First-principles data

## In2AgSbTe2 (I-4m2, No. 119)
HSE06+D3 results
calculated min. direct gap: 0.63 eV
calculated electronic band gap Eg with SOC included: 0.39 eV
calculated density: 6.04 g/cm³
formation energy ΔEcp relative to the most competing phases: 26 meV/atom

## potassium yttrium iridium telluride (K3YIr2Te6) (C2/m, No. 12)
HSE06 hybrid DFT results
calculated electronic band gap: 1.5 eV

## actinium phosphide (AcP) (Fm-3m, No. 225)
HSE06 hybrid DFT results
average volume per atom: 31 A^3/atom

## barium nickel iridium oxide (Ba2NiIrO6) (P-6m2, No. 187)
r2SCAN+U results
remark: the crystal is unstable
decomposition energy per O2 released: 3.54 eV per molecule